CH<sub>3</sub> on Ru(0001) with 1.3 cod nm⁻² preadsorbed, 1.59 nm² cell, cod: 1,5-cyclooctadiene by rev-vdW-DF2 -> net Bader charge of the adsorbate -0.33 e, ΔWF on adsorption -0.14 eV, maximum harmonic vibrational wavenumber of the adsorbate 2722 cm-1
amorphous In<sub>2</sub>O<sub>3</sub>, O atom (bonded to 4 In; 3.14 Å from the defect) at interstitial H (charge +1; as a hydroxyl; nearest metals In at 2.6 Å, In at 2.7 Å, In at 2.8 Å, In at 2.9 Å and In at 2.9 Å) by r2SCAN meta-GGA (remark: such values missed their lab check; a learned potential made the glass) -> oxygen-17 quadrupolar coupling C_Q 1.26 MHz, η<sub>Q</sub> 0.65
polar o-ZrO<sub>2</sub> co-doped on the cation sublattice with Sc (3.12%) and V (3.12%), stress-free, one quasi-random Zr30ScVO64 cell, uniform polarization reversal with the polar and spacer layers swapping roles by r²SCAN+rVV10 -> mean anion displacement relative to the cations 0.529 Å, path-averaged dynamical charge of the anion -1.96 e
SiH<sub>3</sub>OC(CH<sub>3</sub>)(CHC(CH<sub>3</sub>)(O))* → acac* + SiH<sub>3</sub>* on Ir(100), acac: acetylacetonate by rev-vdW-DF2 (remark: this method missed its lab check; a lower, chelated state may have been missed; the path may rise further; it probably has a faster way to split; only an estimate, as no saddle converged; a reactant or product has no intact minimum; further bonds break past the saddle) -> forward activation barrier from the adsorbed reactant 0.09 eV
amorphous In-Ga-Zn oxide (In:Ga:Zn = 2:3:1), O atom (bonded to 1 In and 2 Ga; 3.74 Å from the defect) at interstitial H (charge +1; as a hydroxyl; nearest metals In at 2.5 Å, In at 2.6 Å, In at 2.8 Å, In at 2.9 Å and Ga at 3.1 Å) by LAK on r²SCAN geometries (remark: such values missed their lab check; a learned potential made the glass) -> oxygen-17 quadrupolar coupling C_Q 4.16 MHz
zinc-blende gallium(III) arsenide (space group F-43m), (C<sub>As</sub> + Va<sub>As</sub>) complex, net spin 1 μB at charge +1 and 0 μB at charge 0 by HISS (remark: one charge is never the lowest (negative U); this method missed its lab check) -> (+1/0) donor level above the valence band 0.38 eV, (+1/0) donor level below the conduction band 1.34 eV
Al<sub>3</sub>Ir (space group P6<sub>3</sub>/mmc), free-standing 0.77 nm thick (0001) film, 6 atomic layers, both faces Al-terminated and cut 1.32 Å above the next Al/Ir layer, 300 K, current along [1-100] by r2SCAN meta-GGA (remark: not checked against measurements; magnetic here, unlike the bulk, perhaps spuriously; another spin state competes) -> ballistic-limit G/W 5.57 G₀/nm, specific ballistic conductance G<sub>b</sub>/A 0.558 ×10¹⁵ S/m², conductance per unit cross section relative to bulk in the ballistic limit 2.38, electrical conductivity normalized to the bulk value for the same constant relaxation time 2.68, percentage of ballistic conductance from the spin channel that dominates transport 50 %
gaseous Te(NH2)(NEt2), name: amido(diethylamido)tellurium by CCSD(T)//ωB97X-D3(BJ) (remark: not checked against measurements; the ion is at best metastable) -> IE_ad 7.10 eV